DFT results

Ni6SiGe (Fm-3m) was studied in LDA (VWN) (remark: doubtful: it includes the strain energy of another functional's geometry), where its ΔE_mix vs. Pm-3m Ni3Si and Pm-3m Ni3Ge equals 5.401 meV atom⁻¹.